DFT results

LDA run on AuAg₁₂Sn₃ [Amm2, No. 38], Ga atom occupying a Sn lattice site (site 1 of 2), 1/6 substitution (remark: doubtful: it includes the strain energy of another functional's geometry) finished: substitution energy = 0.06 eV
MS-B86bl run on CsKAgSb [Ama2] finished: electron band mass = 0.64 m_0
optB88-vdW run on KH₃O₂ [P2₁/c, No. 14], Ba atom occupying a K lattice site, 1/8 substitution (remark: doubtful: it includes the strain energy of another functional's geometry) finished: substitution energy = 0.75 eV
GGA-PBEsol run on Ag₂TeO₃ [P2₁/c, No. 14], (001) surface, 3.6 Å thick layer finished: surface energy σ = 0.21 J m-2
r²SCAN run on SrTiIr [P4/nmm, No. 129], (100) surface, 6.4 Å thick layer finished: average nearest-neighbor distance ⟨dNN⟩ = 2.715 Å, distance between the top and bottom atomic planes of the slab = 4.183 Å, shortest nearest-neighbor distance = 2.372 Å
PBEsol+SOC run on NpNi2Ge2 [I4/mmm], (100) surface, 6.0 Å film (remark: not the ground state; doubtful) finished: magnetic moment per atom = 0.52 μ_B/atom
HSE run on SrHN [Cmcm, No. 63], (001) surface, 8.1 Å thick layer finished: distance between the top and bottom atomic planes of the slab = 7.097 Å, shortest nearest-neighbor distance = 1.033 Å
r²SCAN run on Hf₂Ta₂C₃ [R3m, No. 160], (112̄0) surface, 4.8 Å thick layer finished: N(E) within ~0.2 eV of EF = 0.692 states/eV per atom
HISS run on Y₂FeCo₃ [P6₃/mmc, No. 194], (101̄0) surface, 8.8 Å thick layer (remark: doubtful: the cells may be in different spin or electronic states, so their differences needn't come from the stated change) finished: magnetic moment per atom = 1.14 μ_B/atom
optB86b-vdW run on Li₇AuN₂ [Cmmm, No. 65], Si atom occupying a N lattice site, 1/12 substitution (remark: doubtful: the moment doesn't fit the electron count, so bands are partly filled on this k-mesh) finished: net magnetic moment of the simulation cell (spin only) = 0.625 μB, largest atomic spin magnetic moment = 0.043 μB
WC run on Cs₂CdGeTe₄ [I4̄2m, No. 121], (100) surface, 13.5 Å thick layer finished: valence band maximum below the vacuum level = 5.03 eV
GGA-PBEsol run on NaTl₂MnCl₆ [I4/m, No. 87], neutral Cl vacancy (next to 1 Mn), vs. pure elements, 30 atoms/cell finished: formation energy E_f = 1.31 eV